[DFT (r2SCAN)] Sc4NiCu in #216: nearest neighbours (Sc–Ni) = 2.61 Å, nearest neighbours (Cu–Cu) = 2.70 Å, nearest neighbours (Sc–Cu) = 2.84 Å
[DFT (r2SCAN)] Pd13As2 in #2: nearest neighbours (Pd–As) = 2.39 Å, nearest neighbours (Pd–Pd) = 2.67 Å
[r2SCAN+U+rVV10] CrVI6 in #15: nearest neighbours (V–I) = 2.71 Å, nearest neighbours (Cr–I) = 2.74 Å
[r2SCAN+rVV10] Ni2TiS3 in #11: nearest neighbours (Ni–S) = 2.19 Å, nearest neighbours (Ti–S) = 2.31 Å
[r2SCAN+rVV10] KAg2SnCl8 in #2: nearest neighbours (Ag–Cl) = 2.41 Å, nearest neighbours (Sn–Cl) = 2.43 Å, nearest neighbours (K–Cl) = 3.07 Å
[DFT (r2SCAN)] CaFeGa4 in #51: nearest neighbours (Fe–Ga) = 2.34 Å, nearest neighbours (Ca–Ga) = 2.99 Å
[r2SCAN+rVV10] K2BeGeSe4 in #82: nearest neighbours (Be–Se) = 2.25 Å, nearest neighbours (Ge–Se) = 2.38 Å, nearest neighbours (K–Se) = 3.20 Å
[DFT (r2SCAN)] Y3ZnS2 in Immm: nearest neighbours (Y–S) = 2.76 Å, nearest neighbours (Y–Zn) = 2.82 Å
[DFT (r2SCAN)] BaCdGe in #194: nearest neighbours (Cd–Ge) = 2.71 Å, nearest neighbours (Ba–Cd) = 3.62 Å
[DFT (r2SCAN)] Zr4TiZn3 in #123: nearest neighbours (Zr–Zn) = 2.89 Å, nearest neighbours (Zr–Ti) = 2.97 Å
[DFT (r2SCAN)] LiRhIn2 in Fm-3m: nearest neighbours (Li–In) = 2.80 Å, nearest neighbours (Rh–In) = 2.80 Å
[DFT (r2SCAN)] HfMnCo2Ir2Ga2 in #115: nearest neighbours (Co–Ga) = 2.56 Å, nearest neighbours (Mn–Co) = 2.56 Å, nearest neighbours (Ir–Ga) = 2.58 Å, nearest neighbours (Mn–Ir) = 2.58 Å, nearest neighbours (Hf–Ir) = 2.66 Å
[r2SCAN+rVV10] RbCeTeS in #160: nearest neighbours (Ce–S) = 2.91 Å, nearest neighbours (Ce–Te) = 3.19 Å, nearest neighbours (Rb–S) = 3.43 Å
[DFT (r2SCAN)] Ca2Au4Zn5 in Fmmm: nearest neighbours (Au–Zn) = 2.60 Å, nearest neighbours (Zn–Zn) = 2.68 Å, nearest neighbours (Ca–Au) = 3.09 Å
[DFT (r2SCAN)] Mo2OsB2 in #58: nearest neighbours (B–B) = 1.86 Å, nearest neighbours (Os–B) = 2.17 Å, nearest neighbours (Mo–B) = 2.29 Å
[DFT (r2SCAN)] Mg2ZrIr2 in #65: nearest neighbours (Mg–Ir) = 2.74 Å, nearest neighbours (Zr–Ir) = 2.78 Å
[DFT (r2SCAN)] Hf4Ga3Al in #25: nearest neighbours (Ga–Al) = 2.50 Å, nearest neighbours (Ga–Ga) = 2.50 Å, nearest neighbours (Hf–Ga) = 2.76 Å
[DFT (r2SCAN)] Y3AlN in #63: nearest neighbours (Y–N) = 2.43 Å, nearest neighbours (Y–Al) = 3.09 Å
[r2SCAN+U] YW2MoO8 in #13: nearest neighbours (W–O) = 1.86 Å, nearest neighbours (Mo–O) = 2.09 Å, nearest neighbours (Y–O) = 2.18 Å
[DFT (r2SCAN)] Rb3BeH5 in #140: nearest neighbours (Be–H) = 1.47 Å, nearest neighbours (Rb–H) = 2.80 Å
[r2SCAN+U] Na3Cr(CO3)(PO4) in #11: nearest neighbours (C–O) = 1.28 Å, nearest neighbours (P–O) = 1.52 Å, nearest neighbours (Cr–O) = 2.04 Å, nearest neighbours (Na–O) = 2.26 Å
[r2SCAN+rVV10] BaPb2CdBr8 in #10: nearest neighbours (Cd–Br) = 2.76 Å, nearest neighbours (Pb–Br) = 3.02 Å, nearest neighbours (Ba–Br) = 3.17 Å
[r2SCAN+U] Ni5O8 in #166: nearest neighbours (Ni–O) = 1.86 Å
[r2SCAN+U] NaTlNpF6 in #163: nearest neighbours (Np–F) = 2.18 Å, nearest neighbours (Na–F) = 2.31 Å, nearest neighbours (Tl–F) = 2.80 Å